CaCN2 in R-3m, (11-20) slab, 7.4 Å thick film / SevenNet-0 (machine-learned potential) / specific surface energy: 0.56 J m-2
AgCuS in Pnma, (010) slab, 5.9 Å thick film / DFT-PBEsol / avg. NN distance rNN: 2.235 Å / z_max − z_min of the slab's atomic positions: 4.573 Å / shortest interatomic distance: 2.125 Å
ordered CdSe0.5Te0.5 in Pmn21 / DFT-PBEsol / cell volume per atom: 31.1 Å³/atom
kesterite Cu2ZnSiSe4, substitutional Au on the Zn site (AuZn), substitution level 1/4 / PBEsol+D3 / calculated largest energy gap near the Fermi level: 0.708 eV / calculated electronic gap between occupied and empty levels: 0.000 eV [expt.: undoped Cu2ZnSiSe4 (wurtz-stannite, Pmn21): band gap = 2.2 eV (300 K, indirect)]
TaSe2 in C2/m / SevenNet-0 (machine-learned potential) (remark: doubtful: it includes the strain energy of another functional's geometry) / E_form: -0.78 eV atom⁻¹
CdAs2O6 in P-31m, neutral O interstitial, 27-atom cell / DFT-HSE06 / calculated largest energy gap near the Fermi level: 3.051 eV / calculated electronic gap between occupied and empty levels: 3.051 eV
Pt2Mo-type VNi2, (010) slab, 3.5 Å thick film / MEAM (force field) / specific surface energy: 2.46 J m-2
ordered Mg2TiSi0.5Ge0.5O6 in R3 / DFT-PBE / calculated Eg: 3.28 eV